Formula & Space group & Theory & Result \\
\hline
BaPd₃Zn₂ & P6/mmm & r²SCAN & dNN(Pd–Zn) 2.59 angstrom; dNN(Ba–Zn) 3.32 angstrom \\
BaCuZn3 & Cmcm & r²SCAN & dNN(Cu–Zn) 2.53 angstrom; dNN(Ba–Zn) 3.21 angstrom \\
PbBi₂Po₂S₂ & R3̄m & r2SCAN+rVV10 & dNN(Pb–S) 2.98 angstrom; dNN(Bi–S) 3.02 angstrom; dNN(Bi–Po) 3.10 angstrom \\
Ti6VRh5 & Cmmm & r²SCAN & dNN(Ti–V) 2.63 angstrom; dNN(Ti–Rh) 2.65 angstrom \\
CaIrZnGe & R3m & r²SCAN & dNN(Ir–Ge) 2.47 angstrom; dNN(Ir–Zn) 2.61 angstrom; dNN(Ca–Ir) 2.97 angstrom \\
Ti₃MoMn₄ & P4/mmm & r²SCAN & dNN(Mo–Mn) 2.55 angstrom; dNN(Ti–Mn) 2.59 angstrom \\
FrRbAs3 & Fmmm & r2SCAN+rVV10 & As–As nearest-neighbor distance 2.39 angstrom; dNN(Rb–As) 3.58 angstrom; dNN(Fr–As) 3.82 angstrom \\
Tl₃PaU₃S₈ & R3̄m & r2SCAN+rVV10 & dNN(Pa–S) 2.75 angstrom; dNN(U–S) 2.80 angstrom; dNN(Tl–S) 3.23 angstrom \\
MgV2Rh9 & P4/mmm & r²SCAN & dNN(V–Rh) 2.58 angstrom; Rh–Rh nearest-neighbor distance 2.65 angstrom; dNN(Mg–Rh) 2.68 angstrom \\
Sr₂Ca₂Zn₃ & R3̄m & r²SCAN & dNN(Ca–Zn) 3.07 angstrom; dNN(Sr–Zn) 3.27 angstrom \\
ScNpTiO₆ & P4₂nm & r²SCAN & dNN(Ti–O) 1.89 angstrom; dNN(Sc–O) 2.08 angstrom; dNN(Np–O) 2.11 angstrom \\
Ca₂Ag₂Al₃ & C2/m & r²SCAN & dNN(Ag–Al) 2.70 angstrom; Al–Al nearest-neighbor distance 2.73 angstrom; dNN(Ca–Ag) 3.01 angstrom \\
La₅YIn₄ & P4/mmm & r²SCAN & dNN(La–In) 3.39 angstrom; dNN(La–Y) 3.70 angstrom \\
MgMn₂AsO₄ & C2/c & r2SCAN+U & dNN(Mg–O) 2.06 angstrom; dNN(Mn–O) 2.09 angstrom; dNN(As–O) 2.13 angstrom \\
Y₃Mg₃PtCuAl & P6̄ & r²SCAN & dNN(Mg–Cu) 2.70 angstrom; dNN(Y–Pt) 2.92 angstrom; dNN(Mg–Al) 2.95 angstrom \\
SrAu₆Zn & P4/mmm & r²SCAN & dNN(Au–Zn) 2.62 angstrom; Au–Au nearest-neighbor distance 2.68 angstrom; dNN(Sr–Au) 3.19 angstrom \\
LaY₃Mg & C2/m & r²SCAN & dNN(Y–Mg) 3.27 angstrom; dNN(La–Mg) 3.44 angstrom; Y–Y nearest-neighbor distance 3.56 angstrom \\
Ba₂CuWO₆ & C2/m & r²SCAN & dNN(W–O) 1.91 angstrom; dNN(Cu–O) 1.95 angstrom; dNN(Ba–O) 2.70 angstrom \\
La₅PtZn₂ & Pbam & r²SCAN & dNN(La–Pt) 2.84 angstrom; dNN(La–Zn) 3.10 angstrom \\
FePd₄Au₃ & P4/mmm & r²SCAN & dNN(Fe–Pd) 2.59 angstrom; dNN(Pd–Au) 2.82 angstrom \\
Mg2FeRh5Si2 & P4/mbm & r²SCAN & dNN(Rh–Si) 2.32 angstrom; dNN(Fe–Rh) 2.60 angstrom; dNN(Mg–Si) 2.68 angstrom \\
Pt7AuBi2Sb2 & I4/mmm & r²SCAN & dNN(Pt–Sb) 2.60 angstrom; dNN(Pt–Bi) 2.78 angstrom; dNN(Pt–Au) 2.82 angstrom \\
Ag₂HgTeBr₂ & Cmc2₁ & r2SCAN+rVV10 & dNN(Hg–Te) 2.67 angstrom; dNN(Ag–Br) 2.69 angstrom \\
K₂AsTe₂ & Pnma & r2SCAN+rVV10 & As–As nearest-neighbor distance 2.49 angstrom; dNN(As–Te) 2.60 angstrom; dNN(K–As) 3.34 angstrom; dNN(K–Te) 3.42 angstrom \\